r2SCAN meta-GGA gives hexagonal SbTaP2Cl2 (No. 187) (in the SbTaAs2Cl2 lattice) a density of states within about 0.2 eV of the Fermi energy of 0.465 states/eV per atom. r²SCAN+D4 gives simple cubic Bi (Pm-3m) a density of states within about 0.2 eV of the Fermi energy of 0.528 states/eV per atom, a mean Fermi speed of 17.78 10⁵ m/s, an arithmetic mean of the Voigt and Reuss shear moduli of 20.51 GPa, a polycrystalline Young's modulus (Hill) of 54.51 GPa, a stiffness matrix element C11 of 136.4 GPa and a stiffness matrix element C12 of 11.36 GPa. In experiments on Bi (R-3m), the shear modulus is 12 GPa and the Young's modulus is 31.7 GPa (in tension). DFT (PBE) gives monoclinic Ir5CoSi2Ge (No. 6) a density of states within about 0.2 eV of the Fermi energy of 0.764 states/eV per atom, a spin polarisation near the Fermi level of 1.07 % and a maximum local spin moment of 0.908 Bohr magnetons. DFT (PBEsol) gives L10 NiCu (P4/mmm) (remark: doubtful) a density of states within about 0.2 eV of the Fermi energy of 1.146 states/eV per atom.